First-principles data

compound & symmetry & case & theory & remark & result \\
\hline
Sn2Si2CGe3 & Cmm2 & neutral Ge vacancy (next to 3 Si and 1 Sn), 32-atom cell & DFT (LDA) & - & calculated highest occupied to lowest unoccupied eigenvalue gap 0.000 eV \\
Bi₂OS₂ & P4/nmm & P_S center (1-fold site), 25% P-doped & HSE06+D3(BJ) & - & calculated highest occupied to lowest unoccupied eigenvalue gap 0.000 eV \\
Cu2WO5 & C2/m & - & DFT-HSE06 & - & calculated highest occupied to lowest unoccupied eigenvalue gap 2.977 eV; maximum site-projected spin moment 0.771 μB \\
titanium platinum silicide TiPtSi & Pnma & neutral Si_Pt center, cell size N_atoms = 24 & DFT-HSE06 & - & calculated highest occupied to lowest unoccupied eigenvalue gap 0.000 eV \\
Sn₂As₂Te₅ & P-3m1 & P_As center, 25% P-doped & LAK & - & calculated highest occupied to lowest unoccupied eigenvalue gap 0.057 eV \\
ordered In₀.₇₅Ga₀.₂₅As₀.₇₅Sb₀.₂₅ & R3m & Ge_Ga center, 1 of 4 replaced & DFT (LDA) & - & calculated highest occupied to lowest unoccupied eigenvalue gap 0.000 eV \\
Y₂GeCl₂ & R-3m & neutral Hᵢ center, cell size N_atoms = 35 & N12 & - & calculated highest occupied to lowest unoccupied eigenvalue gap 0.000 eV \\
ordered SnS₀.₅SeTe₀.₅ & C2/m & Sb_Te center, 1 of 4 replaced & r2SCAN+rVV10+SOC & - & calculated highest occupied to lowest unoccupied eigenvalue gap 0.000 eV \\
strontium ruthenium gallium oxide Sr₄RuGaO₈ & Cmmm & neutral Srᵢ center, cell size N_atoms = 28 & PBE0-1/3 & not the ground state & calculated highest occupied to lowest unoccupied eigenvalue gap 3.548 eV; cell spin magnetic moment 4 μB; maximum site-projected spin moment 1.300 μB \\
SnGe₈Si₃ & P3m1 & - & DFT-HSE06 & - & calculated highest occupied to lowest unoccupied eigenvalue gap 0.157 eV \\
calcium zinc antimonide CaZnSb₂ & C2/m & Al_Zn center, 1 of 8 replaced & DFT-PBEsol & - & calculated highest occupied to lowest unoccupied eigenvalue gap 0.000 eV \\
Ga₆PAs₂Sb₃ & P3m1 & - & B3PW91 & doubtful & calculated highest occupied to lowest unoccupied eigenvalue gap 0.173 eV \\
Mg₄B₁₅Ge & P1 & near configuration & DFT-PBEsol & - & calculated highest occupied to lowest unoccupied eigenvalue gap 0.000 eV \\
ordered In₀.₂₅Ga₀.₇₅As & P3m1 & neutral V_In center, cell size N_atoms = 32 & DFT-HSE06 & - & calculated highest occupied to lowest unoccupied eigenvalue gap 0.000 eV \\
ordered GaP₀.₂₅As₀.₃₇₅Sb₀.₃₇₅ & Pm & Ge_Ga center (site 1 of 8), 1 of 16 replaced & DFT-HSE06 & - & calculated highest occupied to lowest unoccupied eigenvalue gap 0.000 eV \\
2H-vanadium diselenide & - & neutral Oᵢ center, cell size N_atoms = 24 & N12 & doubtful: the moment doesn't fit the electron count, so bands are partly filled on this k-mesh & calculated highest occupied to lowest unoccupied eigenvalue gap 0.000 eV \\
ordered Si₀.₅Ge₀.₂₅Sn₀.₂₅ & Pmm2 & B_Si center (next to 2 Ge and 2 Si), 25% B doping, +1.5% biaxial strain in the (001) plane ({001} in the parent tetragonal cell) & MS2 & - & calculated highest occupied to lowest unoccupied eigenvalue gap 0.000 eV \\
HfZrTiPd2Ni2As4 & Pm & neutral As vacancy (7-fold site), 44-atom cell & DFT-HSE06 & - & calculated highest occupied to lowest unoccupied eigenvalue gap 0.000 eV \\
rubidium copper titanium sulfide Rb₂Cu₂TiS₄ & P4₂/mcm & Sb_Ti center, 1 of 4 replaced & DFT-HSE06 & - & calculated highest occupied to lowest unoccupied eigenvalue gap 0.000 eV \\
Pb₅SnS₅Se & P3m1 & Bi_Sn center, 1 of 4 replaced & DFT-PBEsol & - & calculated highest occupied to lowest unoccupied eigenvalue gap 0.000 eV \\
In5GaN6 & Cm & O substituting for N (site 6 of 6), 8.33% O & DFT (LDA) & - & calculated highest occupied to lowest unoccupied eigenvalue gap 0.000 eV \\
SrCaAl4O8 & Imm2 & N substituting for O (site 1 of 3), 1 in 24 & DFT-HSE06 & - & calculated highest occupied to lowest unoccupied eigenvalue gap 3.133 eV; cell spin magnetic moment 1 μB; maximum site-projected spin moment 0.554 μB \\
silver palladium oxide Ag₂PdO₂ & Immm & N_O center, 25% N-doped & WC & - & calculated highest occupied to lowest unoccupied eigenvalue gap 0.000 eV \\
Pb₃SnSeTe₃ & Pmm2 & - & DFT-PBEsol & - & calculated highest occupied to lowest unoccupied eigenvalue gap 0.073 eV \\